Crystal & System & Theory & Remark & Isotropic component of the ⁶⁹Ga hyperfine coupling tensor [MHz] & ⁶⁹Ga hyperfine tensor principal component with the smallest absolute value [MHz] & Intermediate-magnitude principal component of the gallium-69 hyperfine interaction [MHz] & Principal value of A(⁶⁹Ga) with the largest magnitude [MHz] \\
\hline
InGaZnO$_4$ in a low-density amorphous state at 5.53 g/cm³ & Ga atom (neighbours O at 1.85, 1.87, 1.87 and 1.88 Å; nearest metal In at 2.93 Å; 3.9 Å from the defect) at an O vacancy holding two H (charge +1; as two H on metals; the missing O was bonded to 1 Ga and 2 Zn; nearest metals Zn at 1.8 Å, Ga at 2.2 Å, Zn at 2.5 Å, Zn at 3.3 Å and Ga at 3.7 Å) & LAK on r²SCAN geometries & a learned potential made the glass; the structure isn't a minimum in HSE06; the isotropic part lacks core polarization; this form is never the stable one in HSE06 & -31.5 & -30.2 & -31.8 & -32.6 \\